Simulation summary

Compound & Symmetry & Theory & Elastic Debye temperature θ$_D$ [K] \\
\hline
MoP$_2$V & P-3m1 & GGA-PBEsol & 674.4 \\
As$_2$Ca$_2$Sr & P-3m1 & GGA-PBEsol & 264.2 \\